Within r²SCAN, Mg_B in cubic BN (ground-state structure at each charge state q) (remark: not checked against measurements) is found to have a defect relaxation volume in charge state +1 at EF = E_VBM of 10.1 Å³, a relaxation volume in charge state +1 with the Fermi level at the conduction band minimum of 10.6 Å³, a lower bound over defect orientations of the formation energy change per unit tensile biaxial strain in the (001) plane, charge +1, Fermi level at VBM of -412 meV/%, a maximum dE_f/dε over defect orientations for biaxial tensile strain in the (001) plane, q = +1, EF at the VBM of -375 meV/%, a strain derivative of the defect formation energy for uniaxial stress along [110] (tensile strain positive), charge state +1, EF at the VBM, minimum over defect orientations of -230 meV/% and a max ∂E_form/∂ε for [110] uniaxial stress, tension positive, maximum taken over orientations, charge state q = +1, εF = VBM of -188 meV/%. Within r2SCAN ΔSCF, the O_C-S_C complex in 4H-SiC (4H polytype, charge +2, on the C site with 4 Si at 1.89 Å, atom: S with 4 Si at 2.17 to 2.46 Å and 1 O at 2.75 Å, part of the defect) (remark: such values missed their lab check, which had only other elements) is found to have a S 2p XPS chemical shift vs. S on the C site (q = +2) of -0.53 eV, an initial-state component of the S 2p XPS chemical shift, referenced to sulfur substituting for carbon in the +2 charge state of -0.49 eV and a final-state component of the S 2p CLS (vs. S_C with q = +2) of -0.04 eV. Within RPBE//rev-vdW-DF2, SiH3N(CH3)2* → N(CH3)2* + SiH3* on F-precovered, Si-terminated NbSi2(10-12) (16.3 F/nm²) (slab cell with a surface area of 1.53 nm²) (remark: the surface itself rearranges; it may split as it lands; the layer has a lower arrangement that the search missed; a structure isn't fully relaxed; the layer rearranges into a higher form than its reference, and a lower one may exist; may include a further rebuilding of the surface; the barrier may be too low, as DFT didn't follow the whole path) is found to have an activation barrier relative to the adsorbed reactant of 2.67 eV. Within optB88-vdW//rev-vdW-DF2, SiH2I adsorbed on Co/Si-terminated CoSi(100) precovered with 1.9 (Cp) per nm² (1.56 nm² cell) (remark: the same calculation in rev-vdW-DF2 missed its lab check on clean surfaces) is found to have a formation energy taking SiH4(g), HI(g) and H2(g) as reference states of -2.47 eV.